Q: What does PBE give for rhombohedral ordered In0.2Al0.8P [R3m] (+1% [0001] uniaxial strain)?
A: The conduction-band effective mass is 0.34 m_0.

Task: estimate the PBE result for monoclinic Cu3In2AlO6 [C2/m] (at a pressure of 6 GPa).
Answer: conduction-band effective mass 0.50 m_0

Task: estimate the r²SCAN+D4 result for CdBe4S3Se2 [R3m].
Answer: conduction-band effective mass 0.52 m_0

Task: estimate the r²SCAN result for tetragonal Ba2HfTiO6 [P4/mmm] (at a pressure of 8 GPa).
Answer: conduction-band effective mass 0.68 m_0

Task: estimate the r²SCAN+rVV10 result for orthorhombic ordered W0.25Mo0.75Se2 [Pmm2] (ε_biax = -0.75% in the (010) plane) (remark: doubtful).
Answer: conduction-band effective mass 0.89 m_0

Q: What does vdW-DF-C09 give for InGa3O6 [Cm] (+2.4% biaxial strain in the (100) plane)?
A: The conduction-band effective mass is 0.16 m_0.

Task: estimate the GFN1-xTB (tight binding) result for monoclinic Mo4Se4TeS3 [Cm] (ε = +3% along [100], all other strain components zero).
Answer: conduction-band effective mass 0.94 m_0

Q: What does PBE give for rhombohedral Li2TaNbO6 [R3] (+2% [0001] uniaxial strain) (remark: doubtful)?
A: The conduction-band effective mass is 1.43 m_0.

Task: estimate the PBE result for GaP [R-3m].
Answer: conduction-band effective mass 0.26 m_0
In experiments on GaP (zincblende, F-43m), the electron mass is 0.35 m_e.

Task: estimate the GLLB-SC result for a two-dimensional crystal of ordered Sn0.5Ge0.5Te.
Answer: conduction-band effective mass 0.13 m_0

Task: estimate the PBEsol result for Ge3Si3N8 [P-6].
Answer: conduction-band effective mass 0.37 m_0

Q: What does PBE give for orthorhombic Be2Cd2Se3Te [Pmm2]?
A: The conduction-band effective mass is 0.13 m_0.

Task: estimate the PBEsol result for hexagonal Al2InGaO6 [P-6m2].
Answer: conduction-band effective mass 0.26 m_0

Q: What does WC give for rhombohedral Tl3AsSe3 [R3m]?
A: The conduction-band effective mass is 0.23 m_0.

Task: estimate the r²SCAN result for LiZnF3 [Pnma].
Answer: conduction-band effective mass 0.55 m_0

Q: What does PBEsol give for tetragonal ordered Al0.75In0.25N [I4/mmm] (+1.2% [001] uniaxial strain) (remark: doubtful: differences from other cells or methods may come from unequal k-meshes, smearings or other settings)?
A: The conduction-band effective mass is 0.34 m_0.